Formula	Space group	System	Functional	Phonon frequency at which cumulative κ_lat reaches 50% of the total [cm-1]	Phonon frequency at which cumulative κ_lat reaches 90% of the total [cm-1]
Cd1 Mg14 O16 Zn1	P4/mmm	at T = 600 K	r²SCAN	65	285
N3 Nb1 Sr2	C2/c	at T = 300 K	r²SCAN	49	226
Cu2MgSiS4	Pmn21	at 300 K	r²SCAN	37	68
B2 Mo3	P4/mbm	at T = 600 K	r²SCAN	136	202
Cr1 Li1 S4 Sn1	Imma	at T = 600 K	r²SCAN	51	152
Ba2CoWO6	Fm-3m	at 300 K	r²SCAN+U	73	339
Ge1 Hg1 Li2 Se4	I4̄2m	at T = 300 K	r²SCAN+rVV10	30	99
Ca6 Mn1 O8	Fm3̄m	at T = 600 K	r²SCAN+U	86	251